First-principles data

Ti5O (C2/m), spin-orbit: if heavy
functional: linear response in r2SCAN
electron-phonon mass enhancement parameter λ: 0.41